Computed values

## (001)-oriented polar orthorhombic Hf0.5Zr0.5O2 film (space group Pca2_1) between two short-circuited RhAl(110) electrodes, 8 cation planes in the ordered alloy film, lattice mismatch taken up by straining the CsCl-type RhAl, sharp-interface monodomain model, polarization relative to the cubic fluorite parent
PBEsol with a finer k-mesh on r²SCAN+rVV10 geometries results
remark: the same calculation in r2SCAN+rVV10 missed its lab check; includes any change in the interface's bonding
Φ_n(P away from electrode) − Φ_n(P toward electrode): -0.61 eV

## wurtzite-type AlN(0001) layer contacted on both sides by grounded TaC(110) electrodes, MFM stack with abrupt interfaces, single-domain FE of 8 cation layers, rock-salt-phase TaC strained to the FE lattice
r²SCAN+rVV10 results
remark: this method missed its lab check; an electrode reconstructed; includes any change in the interface's bonding
Φ_n(P away from electrode) − Φ_n(P toward electrode): 0.10 eV
effective screening length of the electrodes: 0.003 Å

## (0001)-oriented wurtzite Al0.86B0.14N between shorted (111)-oriented molybdenum electrodes, 8-cation-layer monodomain film, minority cations ordered in zigzag chains, sharp interfaces, bcc Mo electrodes strained to the film lattice
TASK on r²SCAN+rVV10 geometries results
remark: the same calculation in r2SCAN+rVV10 missed its lab check; includes any change in the interface's bonding
Φ_n(P away from electrode) − Φ_n(P toward electrode): 0.90 eV

## shorted FeCAP made of (001)-oriented Pca21 Hf0.5Zr0.5O2 and W(110) electrodes, 8 cation layers thick, ordered alloy, bcc W strained to match the film, abrupt interfaces, single domain, polarization referenced to cubic fluorite
r²SCAN+rVV10 results
remark: this method missed its lab check; includes any change in the interface's bonding
Φ_n(P away from electrode) − Φ_n(P toward electrode): -0.48 eV
effective screening length of the electrodes: -0.035 Å

## orthorhombic (Pca2_1) Hf0.5Zr0.5O2(001) ferroelectric capacitor with Ti-terminated TiN(111) electrodes at zero bias, 8 cation planes thick, ordered alloy, rock-salt TiN strained to fit the film, abrupt single-domain model, polarization counted from cubic fluorite, with 1/2 H added for each outermost cation at its top interface, at the top electrode
spin-polarized r²SCAN+rVV10 on geometries relaxed without spin results
remark: the same calculation in r2SCAN+rVV10 missed its lab check; includes any change in the interface's bonding
Φ_n(P away from electrode) − Φ_n(P toward electrode): -0.51 eV

## orthorhombic (Pca2_1) Hf0.5Zr0.5O2(001) ferroelectric capacitor with N-terminated HfN(111) electrodes at zero bias, film thickness 8 cation planes, ordered cation arrangement, misfit strain taken up by rock-salt HfN, sharp interfaces, no domain walls, P measured from cubic fluorite
spin-polarized r²SCAN+rVV10 on geometries relaxed without spin results
remark: the same calculation in r2SCAN+rVV10 missed its lab check; the electrode is strained by up to 5.3%; an electrode reconstructed; sensitive to spin; includes any change in the interface's bonding
Φ_n(P away from electrode) − Φ_n(P toward electrode): 0.68 eV

## (0001)-oriented wurtzite Ga0.67Sc0.33N between shorted (111)-oriented silver electrodes, film: 8 cation layers, single domain, alloy ordering: zigzag minority-cation chains, electrodes: FCC Ag strained to film, interfaces: abrupt
PBEsol with a finer k-mesh on r²SCAN+rVV10 geometries results
remark: the same calculation in r2SCAN+rVV10 missed its lab check; includes any change in the interface's bonding
Φ_n(P away from electrode) − Φ_n(P toward electrode): 0.70 eV

## a shorted capacitor of tetragonal (P4mm) PbZr0.5Ti0.5O3 (001) between Ni(001) electrodes, 16 cation planes thick, ending in (Zr,Ti)O2 below and PbO above, ordered alloy, fcc Ni strained to fit the film, single domain, at the bottom electrode
r²SCAN+rVV10 results
remark: this method missed its lab check; an interface reacted; carriers spilled into the film in r2SCAN+rVV10, so barriers and fields reflect a pinned band edge, not the interface; includes any change in the interface's bonding
Φ_n(P away from electrode) − Φ_n(P toward electrode): 1.74 eV
effective screening length of the electrodes: 0.101 Å